Crystal; Case; Theory; Remark; ¹⁷O quadrupolar coupling constant C_Q [MHz]; Quadrupolar asymmetry
InGaZnO4 (amorphous); "O atom (bonded to 2 In, 1 Ga and 1 Zn; 3.07 Å from the defect) at an O vacancy holding one H (charge +1; as H on metal; the missing O was bonded to 1 Ga and 3 Zn; nearest metals Zn at 1.8 Å, Zn at 1.9 Å, Zn at 2.6 Å, Ga at 3.0 Å and In at 3.4 Å)"; DFT-r2SCAN; "such values missed their lab check; a learned potential made the glass"; -1.38; 0.52